HSE06 on r2SCAN geometries gives an extra Zn atom in amorphous Al2SiO5 (charge +1, Fermi level at mid-gap, mean over cells' lowest sites) (remark: not checked against measurements; a learned potential made the glass) a formation energy with μ_Zn set to the energy of an isolated Zn atom of 0.12 eV.

HSE06 on r2SCAN geometries predicts that an O atom (bonded to 1 In, 1 Ga and 2 Zn; 2.72 Å from the defect) at an O vacancy holding two H (charge 0; as two H on metals; the missing O was bonded to 4 In; nearest metals In at 2.1 Å, In at 2.3 Å, In at 2.3 Å, In at 2.5 Å and Zn at 3.5 Å) in amorphous InGaZnO4 with a low mass density of 5.53 g cm⁻³ (remark: such values missed their lab check; a learned potential made the glass; the structure isn't a minimum in HSE06) has a NQCC C_Q for ¹⁷O of 3.57 MHz.

transition-state theory on r2SCAN+rVV10 gives (1-ethyl-1,4-cyclohexadiene)(ethylbenzene)ruthenium adsorbed on AlN(0001) with 75% of the surface Al atoms bearing NH2 and 25% bearing NH3 (cell footprint 1.00 nm²) (remark: not checked against measurements; crowded by its periodic images; the polar slab has an unscreened field) an Ea(molecular desorption, 250 °C) in the Arrhenius rate law of 0.81 eV, a log10 of the pre-exponential factor for molecular desorption in s⁻¹ at 250 °C of 18.2, a log10 of the rate constant for non-dissociative desorption in s⁻¹ at 150 °C of 8.5, a log10 of the rate constant for non-dissociative desorption in s⁻¹ at 250 °C of 10.4, a log10 of the rate constant for non-dissociative desorption in s⁻¹ at 350 °C of 11.6 and a log10 of the rate constant for non-dissociative desorption in s⁻¹ at 450 °C of 12.5.

LAK on r2SCAN+rVV10 geometries predicts that 2H-MoSe2 (P63/mmc) with Cl on 6.25% of the Se sites (2.0×10²¹ cm⁻³) (bulk layered crystal, periodic array of neutral dopants, at the undoped r2SCAN+rVV10 lattice, no spin-orbit coupling) (remark: not checked against measurements; its carriers are neither clearly free nor bound) has a net magnetisation per impurity atom of 0.99 μ_B, a Cl local moment of 0.04 μ_B and a contribution of Cl's neighbours to the magnetic moment of 1.29 μ_B.